Calculated properties

formula; symmetry; system; theory; remark; result; measured
Ba3Ag8Ga3; P-1; neutral Ba vacancy (18-fold site), 28-atom cell; PBEsol; -; density of states within about 0.4 eV of the Fermi energy 0.454 states/eV per atom; -
(010)-oriented Ca2AlSi surface; Amm2; 15.5 Å thin film; HISS; -; density of states within about 0.2 eV of the Fermi energy 0.292 states/eV per atom; -
Ni2AuCu8; -; (001) film, about 11 Å thick (on the ordered crystal's own axes); OFR2; -; density of states within about 0.2 eV of the Fermi energy 0.474 states/eV per atom; -
antifluorite dimagnesium germanide; Fm-3m; point defect Cl_Ge, 1 in every 16 substituted; TASK; -; "computed largest spacing between adjacent energy levels near the Fermi level 0.446 eV; computed energy of the lowest unoccupied state relative to the highest occupied state 0.000 eV"; undoped Mg2Ge (antifluorite, Fm-3m): band gap 0.54 eV (298 K)
(101)-oriented Ti3Mo2Zn surface; P4/mmm; 9.0 Å thin film; AM05; doubtful: it includes the strain energy of another functional's geometry; specific surface energy 2.59 J/m^2; -
Ir5GaAl4; P4/mmm; neutral Ir vacancy (site 2 of 3), 40-atom cell, from the pure elements; PBEsol; -; E_f 1.40 eV; -
(010)-oriented CsHgFCl2 surface; P2_1/m; 9.0 Å thin film; sX-LDA; doubtful: the cells may differ in a second way, such as a distortion that only some of them made, so their differences needn't come from the stated change; ionization potential 7.20 eV; -
LiSnBr3; -; neutral point defect V_Sn in a sheet, 20 atoms per supercell; HSE06; doubtful; electron affinity (EA) 4.97 eV; -
Sn4Zn4Te3Se5; Cmm2; -; rev-vdW-DF2; -; E_form -0.36 eV per atom; -
La3RhPt2In3; P31m; point defect Sn_In, 1 in every 9 substituted; PBEsol; -; density of states within about 0.4 eV of the Fermi energy 0.688 states/eV per atom; -
IrPdZnSn; I-4m2; -; PBEsol; -; "density of states within about 0.2 eV of the Fermi energy 0.330 states/eV per atom; mean Fermi speed 7.354 10⁵ m/s; polycrystalline shear modulus in the Voigt-Reuss-Hill approximation 47.83 GPa; Hill Young's modulus E_H 132.2 GPa; elastic tensor component C11 218.5 GPa; elastic tensor component C12 157.8 GPa"; -
Sc3In3AlN7; R3m; neutral point defect Al_Sc (site 3 of 3), 42 atoms per supercell; GW (G0W0 from PBEsol); -; "computed largest spacing between adjacent energy levels near the Fermi level 2.128 eV; computed energy of the lowest unoccupied state relative to the highest occupied state 2.128 eV"; -
LaCoBN; P4/nmm; (100) surface, 12.9 Å film; HSEsol+SOC; -; density of states within about 0.2 eV of the Fermi energy 0.188 states/eV per atom; -
Cd2SnPbP4; I-4; -; HSEsol; -; computed electronic band gap 0.67 eV; -
BaTa4O6; P4/mmm; Zr substituting for Ba, 1 in 4; r²SCAN+rVV10+SOC; -; substitution energy 4.71 eV; -
(10-10)-oriented Ga3N2P surface; P31m; 5.1 Å thin film; GAM; doubtful: it includes the strain energy of another functional's geometry; specific surface energy 0.66 J/m^2; -
YCuO3; Pnma; neutral point defect O_i, pure-element reservoirs, 40-atom supercell; SOGGA; doubtful: it includes the strain energy of another functional's geometry; E_f 1.32 eV; -
TaNbW2C3; R3m; neutral W-on-Nb antisite, 28-atom cell; HSE06; -; density of states within about 0.4 eV of the Fermi energy 0.378 states/eV per atom; -
(100)-oriented HfTiC2 surface; Pmmn; 9.5 Å thin film; HSE06; -; work function Φ 3.45 eV; -
(101)-oriented Ni5Cu surface; P4/mmm; 4.8 Å thin film; LDA; -; "density of states within about 0.2 eV of the Fermi energy 1.862 states/eV per atom; spin polarization near the Fermi level -78.97 %; largest local spin magnetic moment μ_spin 0.725 μB"; -
RuB2 (ruthenium diboride); -; (110) surface slab, around 7 angstroms thick, outermost boron swapped out for carbon; vdW-DF-C09; -; work function Φ 5.52 eV; -
SrIrGaO6; P312; (11-20) surface, 5.1 Å film; r2SCAN; -; electron affinity (EA) 5.26 eV; -
2H-TaS2; P63/mmc; Zr substituting for Ta, 1 in 8; HISS; doubtful: the cells may differ in a second way, such as a distortion that only some of them made, so their differences needn't come from the stated change; density of states within about 0.4 eV of the Fermi energy 0.353 states/eV per atom; -
Ti4SnBiN2; P-6m2; (11-20) surface, 8.0 Å film; LDA; -; density of states within about 0.2 eV of the Fermi energy 0.676 states/eV per atom; -
rutile iridium dioxide; -; point defect Re_Ir, 1 in every 8 substituted; WC; -; "density of states within about 0.4 eV of the Fermi energy 0.466 states/eV per atom; spin polarization near the Fermi level -1.57 %; largest local spin magnetic moment μ_spin 0.132 μB"; -
Co7Pd; P-6m2; neutral point defect V_Co (site 2 of 3), 24 atoms per supercell; HSE06; -; "density of states within about 0.4 eV of the Fermi energy 0.289 states/eV per atom; spin polarization near the Fermi level -36.77 %; cell spin magnetic moment 40.34 μB; largest local spin magnetic moment μ_spin 2.179 μB"; -
MnPd5As; P4/mmm; neutral point defect Mn_i, 28 atoms per supercell; PBEsol; -; "density of states within about 0.4 eV of the Fermi energy 0.316 states/eV per atom; spin polarization near the Fermi level 28.95 %; cell spin magnetic moment 23.12 μB; largest local spin magnetic moment μ_spin 4.083 μB"; -
La2Ni2GeSi; P4mm; point defect In_Si, 1 in every 4 substituted; PBEsol; -; density of states within about 0.4 eV of the Fermi energy 0.834 states/eV per atom; -
Hf6PtAl2; P-62m; -; HSE03; -; density of states within about 0.4 eV of the Fermi energy 0.661 states/eV per atom; -
(11-20)-oriented Fe4Ni3 surface; R3m; 6.2 Å thin film; r2SCAN; -; net spin moment 1.99 μ_B/atom; -
(001)-oriented Co2Pt2Ni5 surface; C2/m; 10.8 Å thin film; r2SCAN; -; specific surface energy 2.20 J/m^2; -
CdSr2Ca2O5; Cm; -; PBEsol+D3; doubtful: it includes the strain energy of another functional's geometry; E_form -2.74 eV per atom; -